According to HSE06, AcIClF [R3m] has a theoretical band gap of 4.68 eV. According to HSE06, Fr2CaCl4 [I4/mmm] has a theoretical band gap of 6.15 eV. At the HSE06 level, LaY2NpO8 [P2/m] shows a theoretical band gap of 1.37 eV. According to HSE06, LiAgNpBr6 [P-31c] has a theoretical band gap of 2.54 eV.